Calculated properties

Q: What does PBEsol give for Pb replacing Al in Al2AsGaP2 (I-4m2) (10% Pb doping)?
A: The total spin moment per cell is 0.997 μ_B and the maximum local spin moment is 0.109 μ_B.

Q: What does r2SCAN+rVV10 give for Cl substituting for O (site 1 of 5) in CoC14N2H18O5 (Pm) (1 in 5)?
A: The total spin moment per cell is 2 μ_B and the maximum local spin moment is 2.479 μ_B.